LiYMo2O8 (P-1, triclinic) was studied in r2SCAN, where its effective electron mass at 18° to the a direction equals 9.6 m_e and its me* (4° from [110]) equals 24 m_e.